Calculated properties

LiGdSi2N4 (Pca2_1)
functional: DFT-r2SCAN
bulk modulus K: 158 GPa